Computed values

| compound | case | functional | remark | ground-state QTAIM charge of Ir [e] | Q_Bader of Ir (final state, incl. core-hole charge) [e] |
|---|---|---|---|---|---|
| Ir(111) (clean surface) | surface Ir atom (bonded to 9 Ir, and to Si of the adsorbate; level with the adsorbate-free surface's top heavy atom) beside intact adsorbed SiCl4, adsorbate coverage of 0.98 per nm² | r2SCAN on r2SCAN+rVV10 geometries | at best metastable, as a reacted form is lower | -0.37 | -0.52 |